Task: estimate the r2SCAN+rVV10 result for the reaction Mo(CO)6 → MoC6O6(NH2)* (in which the surface's Si-N bond parts, with what it took from the surface in brackets) at a full inhibitor layer of hexafluoroacetylacetone (enol) (bound by Hhfac + NH2* → C5HO2F6* + NH3; 1.7 per nm²), less one molecule per cell, on amorphous Si$_3$N$_4$ film surface with NH$_2$ and NH site densities of 4.3 and 4.3 nm⁻², respectively (1.16 nm² periodic slab model) (remark: one patch of a glass that a learned potential made; the slab has a lower form).
Answer: d(O–Si) of the reacting pair at the TS 2.24 Å, d(C–N) of the reacting pair at the TS 1.49 Å and d(Si–N) of the reacting pair at the TS 1.99 Å